Calculated properties

Q: What does CHGNet 0.3.0 (machine-learned potential) give for LiMg in P$\bar{6}$m2, hexagonal ((10$\bar{1}$0) plane strained biaxially by +1.5%, remaining dimensions unchanged)?
A: The E(ε) − E(0) is 1.399 meV per atom and the direction-averaged in-plane stress σ$_{ip}$ (positive for tension) is 0.716 GPa.